{"compound": "cubic Cu (copper)", "space_group": "Fm-3m, cubic", "system": "atomic Br adsorbate on the (111)-oriented surface, (332) vicinal, no reconstruction, step B (close-packed, triangular microfacet), 11.7 Å terraces, 1 Br/7.6 Å of step", "method": "r2SCAN+rVV10 on rescaled PBEsol geometries", "remark": "this method missed its lab check", "step binding energy (most stable step site vs. most stable terrace site, positive if the step is favored) [eV]": 0.25, "ΔE_step per unit step length (Br, terrace → step) [meV/Å]": -33, "log₁₀ of the step/terrace Boltzmann population ratio per site at 25 °C (lowest-energy site of each, dilute limit)": 4.2, "log₁₀ of the step/terrace Boltzmann population ratio per site at 200 °C (lowest-energy site of each, dilute limit)": 2.7, "log₁₀ of the step/terrace Boltzmann population ratio per site at 400 °C (lowest-energy site of each, dilute limit)": 1.9}